Calculated properties

When Hf2NbMn8Al (space group P3m1) is calculated with DFT (r2SCAN), the energy cost of the most favourable interchange of two atoms of different species is -0.08 eV. We ran DFT (r2SCAN) on Ni$_6$AlGe (space group P4/mmm, tetragonal) and found that its energy cost of the most favourable interchange of two atoms of different species is 0.11 eV. When Ag$_2$InGaSe$_4$ (space group I$\bar{4}$, tetragonal) is calculated with r2SCAN+rVV10, the energy cost of the most favourable interchange of two atoms of different species is 0.06 eV. When KCuSe (space group P6$_3$/mmc, hexagonal) is calculated with r2SCAN+rVV10 (remark: another defect is cheaper), the energy cost of the most favourable interchange of two atoms of different species is 2.48 eV. When TaFeB (space group Pnma, orthorhombic) (elements: metals) is calculated with DFT (r2SCAN), the energy cost of the most favourable interchange of two atoms of different species is 3.10 eV. When TbRhSn (space group P$\bar{6}$2m, hexagonal) is calculated with DFT (r2SCAN), the energy cost of the most favourable interchange of two atoms of different species is 1.84 eV. When Ca3Ti2O7 (space group Cmc21) is calculated with hybrid DFT (HSE06), the energy cost of the most favourable interchange of two atoms of different species is 2.34 eV. When K$_2$Re$_3$S$_6$ (space group C2/c, monoclinic) is calculated with r2SCAN+rVV10, the energy cost of the most favourable interchange of two atoms of different species is 6.88 eV.